r2SCAN+rVV10 run on Si(100)-(2×1) with the dangling bond of every dimer atom saturated by one H, surface Si atom (bonded to 3 Si, and to O of the adsorbate; level with the adsorbate-free surface's top heavy atom) beside reacted benzaldehyde (turned into C7H7O (with H from the slab, on Si)), 0.85 nm⁻² coverage (remark: other products may be lower) finished: Si-Si bond length (min) = 2.36 Å, maximum Si–Si bond length = 2.40 Å, r(Si_surf–O_ads) = 1.65 Å